At the GGA-PBEsol level, a neutral O vacancy (site 4 of 6) in HfZr3O8 (Amm2) (24-atom cell) shows a mean outward displacement of first-shell atoms from the defect site of -0.044 Å and a largest host-atom relaxation distance of 0.097 Å.
At the r²SCAN level, a neutral vacant Sn site (site 1 of 2) in monoclinic ordered Sn₀.₂₅Ge₀.₃₇₅Si₀.₃₇₅ (Pm) (32 atoms per supercell) shows a mean outward displacement of first-shell atoms from the defect site of -0.483 Å and a largest host-atom relaxation distance of 1.188 Å.
According to GGA-PBEsol, a neutral vacant Zr site (4-fold site) in rhombohedral Zr₃Ge₃N₈ (R3̄m) (28 atoms per supercell) has a mean outward displacement of first-shell atoms from the defect site of 0.269 Å and a largest host-atom relaxation distance of 0.334 Å.
At the r²SCAN level, a neutral Nb vacancy (3-fold site) in Ta2NbN3 (P3) (36-atom cell) shows a mean outward displacement of first-shell atoms from the defect site of 0.031 Å and a largest host-atom relaxation distance of 0.038 Å.